DFT results

compound; symmetry; case; theory; remark; result
RhPt2Cu; Pmmm, No. 47; -; r2SCAN; -; "transverse speed of sound in a polycrystal 2.249 km/s; elastic Debye temperature 311.9 K"
AlB3PNAs2; Cm; -; PBEsol; -; "density of states within about 0.4 eV of the Fermi level 0.096 states/eV per atom; shear modulus (Hill average) 93.31 GPa; Young's modulus (Hill average) 229.6 GPa; highest zone-centre vibration of the computed cell 745.3 cm⁻¹; Poisson's ratio (Hill average) 0.231; Vickers hardness (empirical estimate) 14.09 GPa"
TlYTe2; R3m, No. 160; -; LDA; doubtful: the gap is so narrow that the bands may be crossed or inverted; theoretical smallest direct gap 1.345 eV
BaCo2Sb2; I4/mmm, No. 139; same cell size and shape as BaRh2Sb2; HSE06; doubtful: the run may have ended in a false, metastable or unconverged electronic or spin state; lowest optical phonon at the zone centre (negative if imaginary) -450.9 cm⁻¹
Pd2PtAl; P4/mmm; -; PBEsol; -; "lowest optical phonon at the zone centre (negative if imaginary) 103.7 cm⁻¹; resistivity from phonons at 300 K (in the basal plane) 5.025 μΩ cm; resistivity from phonons at 300 K (along c) 8.769 μΩ cm; electron-phonon coupling constant λ 0.222; electrons' mean free path at 300 K 15.36 nm"
Fe2Co4AlGaC2; I4/mmm; -; LDA; -; "density of states within about 0.4 eV of the Fermi level 1.026 states/eV per atom; spin polarisation near the Fermi level -15.61 %; largest spin moment on one atom 0.319 μB"
Ruddlesden-Popper barium orthostannate; I4/mmm, No. 139; uniaxial [110] strain of +1%; r2SCAN; without LO-TO splitting; highest zone-center phonon 593 cm-1
TiNb5N6; P-62m, No. 189; -; HSEsol; -; theoretical band gap 0.00 eV
VMo2TaS8; Pmm2, No. 25; +1.5% [010]/[100] shear strain; r2SCAN+D3(BJ); -; lowest optical phonon at the zone centre (negative if imaginary) 27.16 cm⁻¹
Cd2NH; R-3m, No. 166; -; vdW-DF3-opt1; -; "density of states within about 0.2 eV of the Fermi level 0.249 states/eV per atom; mean Fermi velocity 3.235 10⁵ m/s"
La2Pd2GeAs; P-6m2, No. 187; -; r2SCAN; without LO-TO splitting; highest zone-center phonon 210 cm-1
MgCuIn; F-43m, No. 216; -; LDA; -; "elastic constant C44 26.44 GPa; Poisson's ratio (Hill average) 0.323; longitudinal speed of sound in a polycrystal 4.306 km/s; transverse speed of sound in a polycrystal 2.201 km/s; elastic Debye temperature 275.3 K"
Ga2AlBSb4; P3m1, No. 156; -; PET-OMat-S (machine-learned potential); -; lowest optical phonon at the zone centre (negative if imaginary) 35.23 cm⁻¹
Rh4S3OCl4; P3m1, No. 156; -; r2SCAN+rVV10; doubtful; electron effective mass 1.74 m_e
Co2SbAsS2; P21; -; HISS; -; theoretical band gap 1.82 eV
B2AsSb; P-4m2; -; DD-r2SCANH; -; theoretical smallest direct gap 1.472 eV